Calculated properties

Mo3SeS3Te2 (Cm) | hybrid DFT (HSE06) (remark: doubtful: it includes the strain energy of another functional's geometry) | Mo3S4Te2–Mo3Se4Te2 mixing energy (Cm endmembers as reference) 13.13 meV per atom
monoclinic Mo3Se2S2Te2 (Cm, #8) | optB86b-vdW (remark: doubtful: it includes the strain energy of another functional's geometry) | Mo3S4Te2–Mo3Se4Te2 mixing energy (Cm endmembers as reference) 6.919 meV per atom